Computed values

TiN(001)/amorphous HfO₂/TiN(001), Ti atom (bonded to 5 N at 2.03 to 2.12 Å and 1 O at 2.21 Å; bonded to the added O; 4.2 Å into the electrode from the electrode's outer plane) at O on N's site (4.2 Å into the electrode from the electrode's outer plane) in a stack by PBEsol ΔSCF on r2SCAN geometries (remark: atoms' shifts narrowly missed their lab check; one small model of the interface; the stack has a lower, rebuilt form) → Ti 2p3/2 BE (vs. EF, calibrated to one measured line) 455.55 eV, ΔEB(Ti 2p) relative to the electrode-interior average without the defect -0.06 eV, initial-state (IS) core-level shift ΔEIS of Ti 2p, with the mean binding energy inside the electrode of the defect-free system taken as zero 0.03 eV, core-hole relaxation part of the Ti 2p chemical shift with respect to the average line inside the electrode in the pristine structure -0.09 eV
the (33-64) twin boundary in WC-type TaN by LAK + Landauer transport (remark: the same calculation in r2SCAN missed its lab check on pure metals' clean boundaries; a lower structure may exist; sensitive to the cell, as the crystal has few channels) → specific resistance (resistance × area) 157 fΩ m², electron reflection coefficient R (mean) 80.4 %, Landauer–Büttiker conductance per unit area 0.005123 ×10¹⁵ S/m²
one adsorbed nickel atom at a step with a triangular microfacet (B type) on the (0001) surface of zirconium by transition-state theory on PBEsol (remark: the same calculation in r2SCAN+rVV10 missed its lab check on barriers; the adatom is metastable, as it's lower once it enters or rearranges the surface) → terrace hopping rate per path at 25 °C 2.1e+09 s⁻¹, terrace hopping rate per path at 100 °C 9.4e+09 s⁻¹, terrace hopping rate per path at 250 °C 5.1e+10 s⁻¹, terrace hopping rate per path at 400 °C 1.3e+11 s⁻¹
wurtzite Al₀.₈₆B₀.₁₄N(0001) film sandwiched between two Ta(111) electrodes under short-circuit boundary conditions, d = 8 cation planes, chain-ordered alloy (zigzag chains of the minority cation), bcc Ta with in-plane lattice fixed to the film's, single domain by TASK on r2SCAN+rVV10 geometries (remark: not checked against measurements; an electrode reconstructed; an interface reacted) → electric field in the film perpendicular to the interfaces (positive in the polarisation direction) -2.2 MV/cm
SiO₂(101) (α-cristobalite, 4.9 single silanols/nm²), band of the O-H stretch of OH bonded to Hf (the 3rd highest in wavenumber of 3 such; one mode per cell) at the reacting site before the step Hf-O-H* + Hf(NMe2)4 → Hf-O-Hf(NMe2)3* + HNMe2 (earlier: HfCl4 binds at O-H and loses Cl as HCl, then H2O replaces the grafted group's Cl with OH, releasing HCl (three times)), cell covering 1.6 square nanometres by PBEsol (remark: not checked against measurements) → infrared intensity per cell for polarization perpendicular to the surface 23 km/mol
otherwise adsorbate-free GaN(101̄0) surface, reaction CH3* + H* → CH4(g) (recombinative desorption) at two bonded surface atoms (B-CH3 and N-H), cell cross-section 1.32 nm² parallel to the surface by RPBE//r2SCAN+rVV10 (remark: not checked against measurements) → reaction energy to the separated products -0.13 eV, reaction energy to the adsorbed products, before desorption 0.01 eV, ΔE_des of the gaseous product -0.14 eV
wurtzite gallium nitride, substitutional Si impurity at the Ga site complexed with a Ga-site vacancy (Si_Ga–V_Ga), charge 0, C1 symmetry, local vibrational mode: the 7th highest of 7, in a phonon gap by r²SCAN (remark: its lab check passed, but had no case like this; the ground state's spin is unsure) → vibrational frequency in the harmonic approximation 407 1/cm, ω_harm (defect ²⁸Si → ³⁰Si) 402 1/cm
non-crystalline In-Ga oxide of metal composition In:Ga = 2:1, In atom (with a share of the trapped electrons; neighbours O at 2.13, 2.19 and 2.40 Å; nearest metal In at 3.12 Å; 4.07 Å from the defect) at an O vacancy holding one H (charge -1; as H on metal; the missing O was bonded to 4 In; nearest metals In at 2.0 Å, In at 2.2 Å, In at 2.4 Å, In at 2.6 Å and Ga at 3.4 Å) by HSE06 on r2SCAN geometries (remark: such values missed their lab check, which had only other elements; a learned potential made the glass; it may ionize in a larger cell; metals trap two of the electrons, and in HSE06 such forms are almost never as stable as charge +1; includes a lasting rearrangement of the glass) → ¹¹⁵In C_Q 272 MHz, asymmetry ηQ of the quadrupole coupling tensor 0.75
the aqueous cleavage of the Ge-Si bond of GeH2(SiH3)-SiH3 (a cluster model of SiGe) by F⁻, 1 further explicit water, etchant at 1 mol/L, direct path with no adduct by ωB97M-V/SMD//B3LYP-D4 (remark: this method missed its lab check; with so few waters the separated reactants lie too high, so the etchant seems too reactive) → Gibbs free energy of association of the separated reactants into the reactant complex at 25 °C 28.9 kJ mol⁻¹, Gibbs energy of the first transition state relative to the separated reactants (Ge-F forms, Ge-O forms and Ge-Si breaks, 25 °C) 126.0 kJ/mol, Gibbs free energy of the intermediate (bond cleaved, new group on the central atom) relative to the separated reactants at 25 °C 121.5 kJ mol⁻¹, G(TS2) − G(separated reactants) for H transfer at 25 °C 134.0 kJ mol⁻¹, relative free energy of the product complex (PC) at 25 °C, with the sum of the isolated reactants set to zero 30.7 kJ mol⁻¹
zinc-blende ZnS (space group F-43m), Cr on Zn's site, net spin 4 μB at charge 0 and 5 μB at charge -1 by HISS + one-dimensional multiphonon theory with HSE06 coupling (remark: other routes probably dominate; such values missed their lab check badly, and real capture can be far faster) → σn(T = 300 K) for direct multiphonon capture of an electron at a defect of charge 0 4.6e-21 cm²
O vacancy with added NH near the interface of HfO2/SiO2 on Si(001), a-SiO₂, 0.1 Å from interface 1 = upper Si(001) surface in contact with SiO₂ by HSE06 (remark: one site in one model; shallow levels aren't counted) → stable charge state throughout the Si band gap 0.00 e
diamond-cubic Ge (space group Fd-3m), interstitial Zn, at the measured lattice, charge +1, spin 1/2, about Td symmetry, nucleus: Zn with 10 Ge at 2.56 to 2.88 Å, part of the defect and with the most spin by DD-PBE0 on HSE06 geometries (remark: probably depends on the cell's size) → quadrupole coupling constant of ⁶⁷Zn 0.00 MHz, ∫(ρ↑ − ρ↓) dV over the atom's Voronoi cell 0.212 electrons
2H-molybdenum diselenide, substitutional Be impurity at the Mo site (Be_Mo) by DD-RSH-CAM → most positive stable charge 0.00 e, lowest stable net charge -2 e
non-crystalline In–Ga–Zn oxide with [In]:[Ga]:[Zn] = 3:1:1, hydroxyl's O at interstitial H (charge +1) by r2SCAN with half a core hole (remark: such values missed their lab check; a learned potential made the glass; some sites aren't minima in HSE06; some sites include a lasting rearrangement of the glass) → change in centroid energy of an atom's O K-edge absorption on introducing the defect, average of 32 sites 1.45 eV, ΔE_centroid (O K-edge XAS, same atom with defect minus without, min over 32 sites) 1.09 eV, first-moment (centroid) shift ΔE of the O K-edge absorption versus the same atom in the defect-free host, highest of 32 sites 2.04 eV, O K-edge XAS centroid shift std. dev. (1σ, 32 sites) 0.22 eV, 5-site average of the K-edge NEXAFS centroid shift for O bonded to 2 In and 1 Zn, with respect to the same atom in the defect-free cell 1.51 eV, shift of the O K-edge absorption centroid relative to the same atom without the defect, mean over the 13 sites bonded to 3 In 1.44 eV
adsorbed COOH on the rhodium (211) surface already bearing 1.7 methylcyclopentadienyl groups per square nanometer, 1.78 nm² of surface per periodic cell by optB88-vdW//rev-vdW-DF2 (remark: the same calculation in rev-vdW-DF2 missed its lab check on clean surfaces; the layer has a lower arrangement that the search missed) → ΔE_form with H₂O, CH₄ and H₂ gases as the energy reference 0.73 eV
amorphous InGaZnO4 (cooled at 270 K/ps), O atom (bonded to 1 In, 1 Ga and 1 Zn; 3.60 Å from the defect) at interstitial H (charge +1; as a hydroxyl; nearest metals Zn at 2.6 Å, In at 2.6 Å, In at 2.7 Å, Zn at 2.9 Å and Ga at 3.2 Å) by r²SCAN (remark: not checked against measurements; a learned potential made the glass; includes a lasting rearrangement of the glass; without the cell's charged background, about 0.2 eV higher per unit of positive charge; with the core hole its sign may differ) → initial-state O 1s core-level binding energy shift relative to the O average in the defect-free film 0.19 eV, initial-state ΔBE(O 1s) vs. the same atom without the defect 0.14 eV
the aqueous equilibrium [Hg(C2O4)(H2O)3] ⇌ [Hg(C2O4)(OH)(H2O)]⁻ + H2O + H⁺, ligand, in any protonation state: oxalate by DLPNO-CCSD(T)/CBS//B3LYP-D4 plus ωB97M-V/SMD solvation with no outer waters and a literature proton hydration energy (remark: the same calculation in ωB97M-V/SMD missed its lab check; the method's mean absolute error on like measurements is 4.4 log units) → ionisation constant pKa at 25 °C 0.0
gaseous CH, name: methylidyne by binary-encounter-Bethe (BEB) theory on G0W0 levels//ωB97X-D3(BJ) (remark: not checked against measurements) → total cross section for ionization by electron impact at 12 eV 0.0768 Å², total cross section for ionization by electron impact at 15 eV 0.461 Å², total cross section for ionization by electron impact at 20 eV 1.03 Å², total cross section for ionization by electron impact at 30 eV 1.83 Å², total cross section for ionization by electron impact at 50 eV 2.45 Å², total cross section for ionization by electron impact at 70 eV 2.56 Å²
non-crystalline In-Zn oxide of metal composition In:Zn = 1:3, Zn atom (bonded to 4 O at 1.92 to 2.00 Å) (the higher in coupling of 2 such), undefected host, quenched structure no. 7 by HSE06 on r2SCAN geometries (remark: such values missed their lab check; a learned potential made the glass) → nuclear quadrupole coupling constant C_Q of ⁶⁷Zn 17.3 MHz
Ga7AlAs8 (space group F-43m), Er on Al's site, an ordered alloy by DD-RSH-CAM → closest erbium–arsenic distance, charge state 0 2.68 Å, magnitude of the Er displacement from its lattice site for defect charge 0 0.12 Å
a bilayer of H-WSTe (Te-W-S from the bottom) on H-WSTe (S-W-Te from the bottom) in AbA BaB stacking, sites lettered from the bottom, anions in capitals by LDA (remark: not checked against measurements) → energy of the valence band top measured from the vacuum level above -5.938 eV, CBM energy referenced to the top-surface vacuum level -4.887 eV
nickel monosilicide (NiSi) (space group Pnma, orthorhombic), unsupported (001) film with a thickness of 1.11 nm, made, 16-atomic-layer slab, both surfaces Si-terminated, unrelaxed spacing of 0.59 Å to the subsurface Ni layer, ordered O adlayer (5.9 atoms/nm²) on the top surface, T = 300 K, transport along [010] by r²SCAN (remark: not checked against measurements) → ballistic conductance normalised to width 5.72 G₀/nm, conductance per unit cross-section in the ballistic limit 0.398 ×10¹⁵ S/m², conductance per unit cross section relative to bulk in the ballistic limit 0.702, ratio of electrical conductivity to that of the bulk for a common constant relaxation time 0.603, ballistic conductance normalized to the clean-film value in the same crystallographic direction 0.761
an extra O atom in amorphous TaB2, in one cell, at the highest saddle of the easiest endless path, with nearby atoms Ta 1.98, Ta 2.00, Ta 2.04, B 2.07, B 2.10 Å away, without zero-point energy by PBEsol on rescaled r2SCAN geometries (remark: not checked against measurements; a saddle's energy may be too low, if the glass itself settled; a most stable site has a host atom moved to another place, and a lower one may have been missed; for H in metallic glasses such barriers are mostly above the measured ones; a learned potential made the glass) → diffusion energy barrier 2.74 eV
gallium antimonide (GaSb) (space group F4̄3m, cubic), fluorine interstitial at the Sb-core 30-degree Shockley partial, Burgers vector 1/6⟨112⟩, line along ⟨110⟩, glide plane (111), core structure: glide set, with its core atoms paired along the line, one defect per 17.3 Å of line by HSE06 on r2SCAN geometries (remark: the same calculation in r2SCAN missed its lab check in Si; includes the potential of a charged line, which depends on the cell; an electronic state is unsure) → defect–dislocation binding energy at EF = EV + 0.1 eV, positive for attraction 0.76 eV, defect–dislocation binding energy at EF = EV + 0.65 eV, positive for attraction 0.84 eV
non-crystalline Ga₂O₃, Ga atom (bonded to 5 O; to 6 O without the defect; 2.29 Å from the defect) at an O vacancy with one H 2.6 Å away (charge -1; as H on metal; the missing O was bonded to 4 Ga; the metals nearest to the vacant site are Ga at 1.5 Å, Ga at 1.8 Å, Ga at 2.3 Å, Ga at 2.3 Å and Ga at 3.3 Å) by HSE06 on r2SCAN geometries (remark: such values missed their lab check; a learned potential made the glass; metals trap two of the electrons) → ⁷¹Ga C_Q -19.1 MHz
reaction 2 Ni(iPr-amd)2(g) + 7 Al(CH3)3(g) → Ni2Al3(s) + 4 Al(iPr-amd)(CH3)2(g) + 13 CH3(g), iPr-amd: N,N'-diisopropylacetamidinate by optB88-vdW//rev-vdW-DF2 (remark: this method missed its lab check, putting depositions too far uphill) → electronic energy change of the reaction, ΔE 11.43 eV, free energy of reaction, ΔGr, at 200 °C and a partial pressure of 1 bar for each gas 5.58 eV, free energy of reaction, ΔGr, at 300 °C and a partial pressure of 1 bar for each gas 4.58 eV, free energy of reaction, ΔGr, at 400 °C and a partial pressure of 1 bar for each gas 3.58 eV
the reaction Si2Cl6* → SiCl2SiCl3* + Cl* on Co/Si-terminated CoSi(100) precovered with 2.6 Me-amd per nm², 1.56 nm² cell, Me-amd: N,N'-dimethylacetamidinate by rev-vdW-DF2 (remark: this method missed its lab check on clean surfaces' barriers; the saddle has no imaginary mode on a rigid slab; the clean surface's cell may differ in width) → ΔΔE_TS (covered − clean, each vs. gas phase) 0.37 eV
reaction Al(CH3)(Cp)* → Al(CH3)* + (Cp)* on Al-terminated D023-ZrAl3(110) by optB88-vdW//rev-vdW-DF2 (remark: this method puts whole depositions too far uphill) → ΔE of reaction with adsorbates at infinite separation -0.24 eV
OsAl (space group Pm-3m), Si on Al's site, rich limits set by the pure elements or spontaneous vacancies, ignoring other compounds by optB86b-vdW on r2SCAN geometries (remark: not checked against measurements) → dissolution energy of Si from bulk Si (Os-rich) -0.94 eV, dissolution energy of Si from bulk Si (Al-rich) -0.20 eV
F-43m GaAs containing 3.4×10²⁰ cm⁻³ of Ca_Ga defects (1.56% of Ga sites), periodically repeated neutral dopants, lattice constants fixed at the undoped r2SCAN values, no SOC by r²SCAN (remark: the same calculation in HSE06 missed its lab check) → increase in the optical gap ΔEg,opt 0.233 eV, optical m* for p-type carriers 0.542 mₑ, unscreened free-carrier plasma energy 0.934 eV
non-crystalline Ga-Zn oxide of metal composition Ga:Zn = 5:1, Ga atom (bonded to 4 O at 1.83 to 1.94 Å), undefected host, quenched structure no. 7 by HSE06 on r2SCAN geometries (remark: such values missed their lab check; a learned potential made the glass) → ⁷¹Ga C_Q -17.4 MHz
wurtzite AlN with 8.33% In and 8.33% La on the cation sublattice, unstressed, one Al₄₀In₄La₄N₄₈ SQS, +P to −P along the lowest unconstrained path located, 48 f.u. switched by r2SCAN+rVV10 (remark: not checked against measurements) → switching barrier Eb 69.6 meV per formula unit